Simulation summary

Q: What does ωB97M-V with measured sublimation enthalpies give for the reaction 1/3 AlH3(N(CH3)3)(g) + 1/2 [RhCl(CO)2]2(g) → Rh(s) + 1/3 AlCl3(g) + 1/3 N(CH3)3(g) + 2 CO(g) + 1/2 H2(g) (remark: this method missed its lab check)?
A: The reaction enthalpy at 298 K is -0.43 eV.

Task: estimate the r2SCAN-D4//ωB97X-D3(BJ) result for the gas-phase reaction Al(CH3CH(CH3)O)(CH3)2 + Si(OH)3(Si(OH)3) → Al(CH3CH(CH3)O)(Si(OH)3)(CH3) + Si(OH)3(CH3) (second reactant: a molecular model of an oxygen vacancy, which is an Si-Si bond; surface modeled: silica) (remark: not checked against measurements; the pair has a much lower bound form, so the molecule may stay on the site instead).
Answer: reaction enthalpy at 298 K -8.2 kJ/mol

Task: estimate the B3LYP-D4/C-PCM result for Si–Si oxidation by ClO⁻(aq) in silicon modeled as the SiH2F-SiH3 cluster (stepwise oxidation mechanism, 3 additional explicit waters, etchant concentration 1 mol/L) (remark: this method missed its lab check; rough, as its top isn't a saddle; only the oxidant's O transfer was searched, and its Cl transfer may be much faster).
Answer: Gibbs energy rise at 25 °C (between the two points that set ωB97M-V's barrier) 43.1 kJ/mol

Q: What does RPBE//r2SCAN+rVV10 give for the ligand transfer F* + SiHCl(CH3)2 → Cl* + SiHF(CH3)2, which hands Cl to the added Zn atom (originally bonded to 5 F) on ZnF2(110) with a single ZnF2 unit added (surface area of 1.65 nm² per cell) (remark: not checked against measurements)?
A: The adsorption energy before reaction (negative if bound) is -0.47 eV, the reaction energy (from the separated reactants to the adsorbed products, before desorption) is -0.73 eV and the reaction energy (from the separated reactants to the separated products, in the surface's lowest form found) is -0.66 eV.

Task: estimate the PBEsol on r2SCAN+rVV10 geometries result for a free-standing (111) film of 5 cation layers cut from monoclinic (P21/c) Hf0.5Zr0.5O2 (Hf and Zr in alternate planes, with 3 NH3 taken up on each face per 49 Å² cell) (remark: not checked against measurements).
Answer: surface energy (mean of both faces, relative to the crystal and free NH3 at 0 K) 0.33 J/m2 and energy relative to the bulk monoclinic (P21/c) phase and free NH3 at 0 K 100.6 meV per cation

Q: What does r2SCAN give for B hopping between interstitial positions in NZr [Fm-3m] (B substitutional on a N site by kick-out in the ground state, highest saddle of 3D migration, B coordinated by 1 N)?
A: The shortest B-N distance is 1.45 Å, the distance of B from the nearest ideal N site is 1.54 Å and the length of B's hop is 0.52 Å.

Q: What does PBEsol give for Ga-Y codoped zincblende AlN with 12.5% and 12.5% of the cations replaced, respectively (fully relaxed, single Al36Ga6Y6N48 SQS) (remark: not checked against measurements)?
A: The energy relative to the wurtzite phase is 44.1 meV per formula unit.

Q: What does PBEsol give for GaSb [F-43m] (stretched along [110], otherwise unconstrained) (remark: the same calculation in r2SCAN missed its lab check)?
A: The ideal tensile strength (first peak of the true stress) is 7.88 GPa.

Task: estimate the r2SCAN result for an O atom (bonded to 2 In and 1 Ga; to 2 In, 1 Ga and 1 Zn without the defect; 2.64 Å from the defect) at an O vacancy with one H 3.0 Å away (charge -1; as H on metal; the missing O was bonded to 1 In, 1 Ga and 1 Zn; the metals nearest to the vacant site are Zn at 1.6 Å, In at 2.0 Å, Ga at 2.5 Å, Zn at 3.1 Å and Zn at 3.5 Å) in a-InGaZnO4 (cooling rate 270 K/ps) (remark: such values missed their lab check; a learned potential made the glass; it may ionize in a larger cell; metals trap two of the electrons, and in HSE06 such forms are almost never as stable as charge +1; includes a lasting rearrangement of the glass).
Answer: quadrupole coupling C_Q of ¹⁷O -2.69 MHz and field-gradient asymmetry η 0.80

Q: What does ωB97X-D3(BJ) give for gaseous ScCl2(OtBu)⁻ (doublet, anion of: (tert-butoxo)dichloroscandium)?
A: The zero-point energy is 3.457 eV.

Q: What does HSE06 give for the Mg(In)-Va(In) complex in bixbyite In2O3 (on In bonded to 6 O at 2.18 Å on average and In bonded to 6 O at 2.19 Å on average, magnetization 3 μB per cell at charge +1 and 2 μB per cell at charge 0) (remark: the same atoms are lower as another defect)?
A: The mass-weighted displacement ΔQ between the charge states (+1/0) is 2.95 amu^½ Å and the largest displacement of an atom between the charge states (+1/0) is 0.16 Å.

Task: estimate the binary-encounter-Bethe (BEB) theory on G0W0 levels//ωB97X-D3(BJ) result for gaseous ZnMeCl (name: chloro(methyl)zinc) (remark: not checked against measurements).
Answer: electron energy at the peak of the ionization cross section 77 eV

Task: estimate the HSE06 on r2SCAN geometries result for an In atom (bonded to 4 O and 1 H; to 5 O without the defect; 1.91 Å from the defect) at interstitial H (charge -1; as H on metal; nearest metals In at 1.8 Å, In at 1.9 Å, In at 3.0 Å, In at 3.4 Å and Zn at 3.7 Å) in In-Zn-O in the amorphous phase (In:Zn at. ratio 2:1) (remark: such values missed their lab check, which had only other elements; a learned potential made the glass; usually not the lowest form at this charge; includes a lasting rearrangement of the glass).
Answer: quadrupole coupling C_Q of ¹¹⁵In 103 MHz

Q: What does RPBE at r2SCAN's lattice give for the Hf(Al)-H(i) complex in wurtzite AlN [P63mc] (q = 0, point group Cs)?
A: The mean distance from H to 2 Al neighbours (for the defect's H) is 1.815 Å.

Task: estimate the rev-vdW-DF2 result for the elementary step SiCl2I2* → SiClI2* + Cl* on the Si-terminated (210) surface of HfSi (cell with b < c < a) (remark: not checked against measurements; a pose with a barely broken bond is lower).
Answer: reaction energy (each species adsorbed separately) -1.18 eV

Q: What does r2SCAN+rVV10 give for an O atom (bonded to H and O; donating an H bond to N) of intact adsorbed H2O2 on GaN(10-10) (clean surface) (areal coverage of 1.01 per square nanometer) (remark: at best metastable, as a reacted form is lower)?
A: The bond length O-H is 1.05 Å, the bond length O-O is 1.47 Å, the hydrogen-bond length from H to its acceptor (donated to N) is 1.58 Å and the height above the adsorbate-free surface's top heavy atom is 2.1 Å.